DFT results

Calculations on the reaction Mo(C6H6)* + O* → Mo(cyclo[CCHCHCHCHCH])* + OH* on Mo(110) with harmonic transition-state theory on r²SCAN+rVV10//rev-vdW-DF2 (remark: the same calculation in rev-vdW-DF2 missed its lab check on barriers) yield a common logarithm of the rate constant of the forward reaction in s⁻¹ per site, at 200 °C and unit coverages of -2.7, a common logarithm of the rate constant of the forward reaction in s⁻¹ per site, at 300 °C and unit coverages of 0.0, a common logarithm of the rate constant of the forward reaction in s⁻¹ per site, at 400 °C and unit coverages of 1.9 and a 300 °C reverse rate constant per site at unit coverages, log10(k/s⁻¹) of 6.3.